optB88-vdW run on PbSi7C2 [Imm2] finished: cell volume per atom = 16.4 Å³ per atom